{"compound": "double perovskite calcium orthotellurate", "method": "r²SCAN", "mass density [g/cm^3]": 4.40, "E_hull (compound itself excluded from the hull) [meV atom⁻¹]": -72, "energy of cohesion [eV/atom]": 5.17}
{"compound": "A15 Nb₃Pt", "space_group": "Pm3̄n, no. 223", "system": "no spin", "method": "r2SCAN+rVV10", "mass density [g/cm^3]": 11.48, "energy of cohesion [eV/atom]": 7.06, "total density of states (TDOS) at EF [per eV per atom]": 1.335, "experiment": "Nb3Pt (Pm-3n): density = 11.5 g/cm³"}
{"compound": "Ti5Te4", "space_group": "I4/m", "method": "GGA-PBEsol", "mass density [g/cm^3]": 6.70, "E_hull (compound itself excluded from the hull) [meV atom⁻¹]": -76, "total density of states (TDOS) at EF [per eV per atom]": 0.75}
{"compound": "carbon tetrafluoride (CF₄)", "space_group": "C2/c, no. 15", "method": "r2SCAN+rVV10", "mass density [g/cm^3]": 2.46, "E_hull (compound itself excluded from the hull) [meV atom⁻¹]": -1145, "energy of cohesion [eV/atom]": 4.29}
{"compound": "M'-terbium tantalate", "method": "HSE", "mass density [g/cm^3]": 9.04, "E_hull (compound itself excluded from the hull) [meV atom⁻¹]": -63}
{"compound": "silver magnesium indium sulfide AgMg₂InS₄", "space_group": "I4̄2m, no. 121", "method": "r2SCAN+rVV10", "mass density [g/cm^3]": 3.55, "E_hull (compound itself excluded from the hull) [meV atom⁻¹]": 30, "energy of cohesion [eV/atom]": 3.82}
{"compound": "Bi₂OS₂", "space_group": "P4/nmm, no. 129", "method": "rev-vdW-DF2", "mass density [g/cm^3]": 7.51, "E_hull (compound itself excluded from the hull) [meV atom⁻¹]": -7}
{"compound": "Ag4TeSe5", "space_group": "P1", "method": "r2SCAN+rVV10", "mass density [g/cm^3]": 6.70, "E_hull (compound itself excluded from the hull) [meV atom⁻¹]": 104, "energy of cohesion [eV/atom]": 2.86}
{"compound": "ordered PbHf₀.₅Zr₀.₅O₃", "space_group": "R3, no. 146", "method": "r²SCAN", "mass density [g/cm^3]": 8.99, "E_hull (compound itself excluded from the hull) [meV atom⁻¹]": 26, "energy of cohesion [eV/atom]": 6.21}
{"compound": "Sr-Cu-Al compound Sr₂Cu₅Al₅", "space_group": "Amm2, no. 38", "method": "r²SCAN", "mass density [g/cm^3]": 4.76, "E_hull (compound itself excluded from the hull) [meV atom⁻¹]": 40, "energy of cohesion [eV/atom]": 3.70, "total density of states (TDOS) at EF [per eV per atom]": 0.33}
{"compound": "ordered Mg₀.₅Zn₀.₅Te", "space_group": "Pmn2₁, no. 31", "method": "r2SCAN+rVV10", "mass density [g/cm^3]": 4.67, "E_hull (compound itself excluded from the hull) [meV atom⁻¹]": 15, "energy of cohesion [eV/atom]": 2.89}
{"compound": "Hf2TiN3", "space_group": "P-3m1", "method": "r²SCAN", "mass density [g/cm^3]": 11.30, "E_hull (compound itself excluded from the hull) [meV atom⁻¹]": 43, "energy of cohesion [eV/atom]": 7.18, "total density of states (TDOS) at EF [per eV per atom]": 0.34}
{"compound": "hafnium rhodium germanide HfRh₃Ge₂", "space_group": "P6₃/mmc, no. 194", "method": "r²SCAN", "mass density [g/cm^3]": 11.56, "E_hull (compound itself excluded from the hull) [meV atom⁻¹]": 9, "energy of cohesion [eV/atom]": 5.86, "total density of states (TDOS) at EF [per eV per atom]": 0.26}
{"compound": "SrIrIn2", "space_group": "Cmcm", "method": "r²SCAN", "mass density [g/cm^3]": 8.72, "E_hull (compound itself excluded from the hull) [meV atom⁻¹]": -27, "energy of cohesion [eV/atom]": 3.96, "total density of states (TDOS) at EF [per eV per atom]": 0.49}
{"compound": "tantalum molybdenum oxide TaMo₂O₆", "space_group": "P4₂nm, no. 102", "method": "r2SCAN+U", "mass density [g/cm^3]": 7.30, "E_hull (compound itself excluded from the hull) [meV atom⁻¹]": 16}
{"compound": "Mg-Ir-Ga compound Mg₂IrGa₃", "space_group": "Cmcm, no. 63", "method": "r²SCAN", "mass density [g/cm^3]": 7.64, "E_hull (compound itself excluded from the hull) [meV atom⁻¹]": 54, "energy of cohesion [eV/atom]": 3.54, "total density of states (TDOS) at EF [per eV per atom]": 0.28}
{"compound": "Al4GeC4", "space_group": "P63mc", "method": "r²SCAN", "mass density [g/cm^3]": 3.64, "E_hull (compound itself excluded from the hull) [meV atom⁻¹]": 121, "energy of cohesion [eV/atom]": 5.47}
{"compound": "lanthanum ruthenium antimonide LaRu₄Sb₁₂", "space_group": "Im3̄, no. 204", "method": "GGA-PBEsol", "mass density [g/cm^3]": 8.36, "E_hull (compound itself excluded from the hull) [meV atom⁻¹]": -34, "total density of states (TDOS) at EF [per eV per atom]": 0.50}
{"compound": "NbMoO4", "space_group": "Cmmm", "method": "r2SCAN+U+rVV10", "mass density [g/cm^3]": 5.89, "E_hull (compound itself excluded from the hull) [meV atom⁻¹]": 14}
{"compound": "Na2Se2O7", "space_group": "P-1", "method": "r2SCAN+rVV10", "mass density [g/cm^3]": 3.52, "E_hull (compound itself excluded from the hull) [meV atom⁻¹]": -13, "energy of cohesion [eV/atom]": 3.71}
{"compound": "ordered YSe₀.₇₅S₀.₂₅", "space_group": "R3̄m, no. 166", "method": "r²SCAN", "mass density [g/cm^3]": 5.57, "E_hull (compound itself excluded from the hull) [meV atom⁻¹]": 7, "energy of cohesion [eV/atom]": 5.45, "total density of states (TDOS) at EF [per eV per atom]": 0.38}
{"compound": "Co4Pd5", "space_group": "I4/mmm", "method": "r²SCAN", "mass density [g/cm^3]": 10.66, "E_hull (compound itself excluded from the hull) [meV atom⁻¹]": 40, "energy of cohesion [eV/atom]": 4.36, "total density of states (TDOS) at EF [per eV per atom]": 0.72}
{"compound": "Mo15Se19", "space_group": "R-3c", "method": "r²SCAN", "mass density [g/cm^3]": 6.15, "E_hull (compound itself excluded from the hull) [meV atom⁻¹]": 49, "energy of cohesion [eV/atom]": 4.48, "total density of states (TDOS) at EF [per eV per atom]": 0.49}
{"compound": "Sc₆SbS₅", "space_group": "C2/m, no. 12", "method": "r²SCAN", "mass density [g/cm^3]": 4.03, "E_hull (compound itself excluded from the hull) [meV atom⁻¹]": 66, "energy of cohesion [eV/atom]": 5.35, "total density of states (TDOS) at EF [per eV per atom]": 0.48}
{"compound": "MgSi₁₂O₂₄", "space_group": "P1, no. 1", "system": "no spin", "method": "r²SCAN", "mass density [g/cm^3]": 2.41, "energy of cohesion [eV/atom]": 6.25}
{"compound": "alpha-alumina", "system": "no spin", "method": "r²SCAN", "mass density [g/cm^3]": 3.99, "energy of cohesion [eV/atom]": 6.45, "experiment": "Al2O3 (corundum, R-3c): cohesive energy = 731 kcal/mol; Al2O3 (α, R-3c): density = 3.97 g/cm³ (theoretical density)"}
{"compound": "chromium cobalt silicide CrCoSi", "space_group": "Pnma, no. 62", "method": "r²SCAN", "mass density [g/cm^3]": 6.43, "E_hull (compound itself excluded from the hull) [meV atom⁻¹]": -62, "energy of cohesion [eV/atom]": 4.68}
{"compound": "double perovskite LiLa₂RuO₆", "method": "r²SCAN", "mass density [g/cm^3]": 6.51, "E_hull (compound itself excluded from the hull) [meV atom⁻¹]": -50, "energy of cohesion [eV/atom]": 5.99}
{"compound": "Cu₂BeSiTe₄", "space_group": "I4̄2m, no. 121", "method": "r²SCAN", "mass density [g/cm^3]": 5.58, "E_hull (compound itself excluded from the hull) [meV atom⁻¹]": 35, "energy of cohesion [eV/atom]": 3.35}
{"compound": "Ag(C₄H₆N₂S)(NO₃)", "space_group": "P2₁, no. 4", "method": "r2SCAN+rVV10", "mass density [g/cm^3]": 2.45, "E_hull (compound itself excluded from the hull) [meV atom⁻¹]": 408, "energy of cohesion [eV/atom]": 4.29}
{"compound": "strontium calcium palladium oxide Sr₂₄Ca₇PdO₃₂", "space_group": "R3m, no. 160", "method": "r²SCAN", "mass density [g/cm^3]": 4.76, "E_hull (compound itself excluded from the hull) [meV atom⁻¹]": 63, "energy of cohesion [eV/atom]": 5.29}
{"compound": "barium lanthanum bismuth oxide Ba₂LaBiO₆", "space_group": "C2/m, no. 12", "method": "r²SCAN", "mass density [g/cm^3]": 7.00, "E_hull (compound itself excluded from the hull) [meV atom⁻¹]": -65, "energy of cohesion [eV/atom]": 5.33}